LaBaO in P4/nmm, substitutional Se impurity at the O site (SeO), 1/8 substitution by DFT-r2SCAN (remark: doubtful: a reported test of magnetic order or of stability may not show what is said of it) → substitution energy 1.96 eV
CoTeI, neutral vacant I site (VI) in a sheet, 36 atoms/cell by DFT-PBEsol (remark: doubtful) → ionisation energy 4.52 eV
Sn₆ZrHfS₁₆ in Cm by rev-vdW-DF2 (remark: doubtful) → electron effective mass 0.48 m_e
Fe₂Na₂OSe₂(100) surface in I4/mmm, thickness t = 6.0 Å by DFT-HSE06 → magnetic moment per atom 1.08 μB per atom
WMo2Se4Te2, Bi substituting for Se (site 2 of 4) in a sheet, 1 in 12 by optB86b-vdW (remark: doubtful) → electron affinity χ 5.32 eV
Pt₄SeS₇ in Pm by DFT (LDA) → electron effective mass 0.28 m_e
GaRhHfMg in F4̄3m, neutral H interstitial defect (Hᵢ), 32-atom supercell, referenced to the pure elements by DFT-PBEsol → defect formation enthalpy ΔH_f -0.16 eV
InSc₄YN₆ in Pm, substitutional Pb impurity at the Sc site (PbSc) (site 2 of 4), 1/16 substitution by r²SCAN+rVV10 → substitution energy 7.12 eV
Ga₂Te₅ (digallium pentatelluride) in I4/m, substitutional W impurity at the Te site (WTe) (4-fold site), 1/20 substitution by r²SCAN+rVV10 → total magnetic moment per cell 4 Bohr magnetons, largest on-site spin moment 2.900 Bohr magnetons
AlZr₂Si₂ in C2/c by DFT-PBEsol → DOS within ~0.2 eV of E_F 0.447 states/eV per atom, VRH shear modulus G 81.69 GPa, Young's modulus E in the Hill approximation 205.5 GPa, Hill-averaged Poisson ratio 0.258, polycrystalline longitudinal sound velocity 6.884 km s⁻¹, transverse wave speed c_T in a polycrystalline solid 3.933 km s⁻¹
CdPb₂SSe₂(100) surface in I4mm, thickness t = 8.4 Å by WC → ionisation energy 4.81 eV
Zn₂MgSSe₂(100) surface in I4̄m2, thickness t = 7.9 Å by HSE03 → calculated minimum vertical band gap 3.084 eV
Pb₃SSeTe in C2/m by r²SCAN+rVV10 → mean atomic volume 29.6 Å³ per atom
Fe₂RuZr₃ in P4/mmm by DFT-PBEsol → DOS within ~0.4 eV of E_F 0.571 states/eV per atom, spin polarization ratio near the Fermi energy 15.21 %, largest on-site spin moment 0.268 Bohr magnetons
Mo₄W₃Ta(010) surface in Immm, thickness t = 4.5 Å by DFT-r2SCAN → DOS within ~0.2 eV of E_F 0.938 states/eV per atom
AlCu₃Ag₂, (001) film, thickness ≈ 13 Å, indices referred to the ordered cell by DFT-PBEsol → vacuum work function 4.83 eV
trigonal lithium hexafluorozirconate(101̄1) surface, thickness t = 9.5 Å by DFT-HSE06 → ionisation energy 11.31 eV
NiNbAs, (100) film, approximately 9 Å thick, with Sb on the outermost As sites by HISS+SOC → calculated electronic band gap 0.00 eV
A-type yttria in P3̄m1, substitutional Cd impurity at the Y site (CdY), 1/18 substitution by DFT-PBEsol → substitution energy 8.17 eV
CuGaBr4 in I-4, Cl substituting for Br, 1 in 20 by DFT (LDA) (remark: doubtful: it includes the strain energy of another functional's geometry) → substitution energy -0.17 eV
ZnSrSbF in P4/nmm, neutral Zn self-interstitial (Znᵢ), 32-atom supercell, referenced to the pure elements by MACE-MPA-0 (machine-learned potential) → defect formation enthalpy ΔH_f 1.83 eV
Be₂SeTe in I4̄2d by rSCAN → hole eff. mass (directional harmonic avg.) 0.420 m_e
Sn₄CuCo₂(101̄1) surface in R3̄m, thickness t = 10.5 Å by DFT-HSE06 (remark: doubtful: it includes the strain energy of another functional's geometry) → surface formation energy 1.09 J m-2
AgNaN₂O₄(100) surface in Fdd2, thickness t = 7.7 Å by DFT-PBEsol → ionisation energy 5.66 eV
TlGeSbBr₆(112̄0) surface in P312, thickness t = 14.3 Å by DFT-PBEsol (remark: doubtful: the cells may differ in a second way, such as a distortion that only some of them made, so their differences needn't come from the stated change) → calculated electronic band gap 1.92 eV
BiInAg(100) surface in Immm, thickness t = 4.2 Å by HSE03 → vacuum work function 4.55 eV
NbTa₇N₄ in P3m1, substitutional C impurity at the N site (CN) (site 4 of 4), 1/16 substitution by DFT-r2SCAN → substitution energy 0.39 eV
Al₃GaSb₄ in Cc, substitutional Si impurity at the Al site (SiAl) (site 1 of 3), 1/12 substitution by SOGGA → calculated width of the largest electronic gap close to E_F 0.416 eV, calculated ε(lowest unoccupied) − ε(highest occupied) 0.000 eV
Al₃GaP₃As in Cm, neutral vacant Al site (VAl) (next to 1 As and 3 P), 32-atom supercell, referenced to the pure elements by r²SCAN+rVV10 → defect formation enthalpy ΔH_f 5.50 eV
Zn₄Th in I4/mmm by DFT-r2SCAN → DOS within ~0.2 eV of E_F 0.457 states/eV per atom
AgKO₂ in Pmmm, neutral vacant K site (VK), 32 atoms/cell by DFT-r2SCAN → mean outward displacement of first-shell atoms from the defect site -0.033 Å, maximum atomic displacement in the host lattice 0.472 Å
Zn₃NiSc in Pm3̄m, neutral Zn-on-Ni antisite defect (ZnNi), 30-atom supercell, referenced to the pure elements by DFT-HSE06 (remark: doubtful: it includes the strain energy of another functional's geometry) → defect formation enthalpy ΔH_f 0.26 eV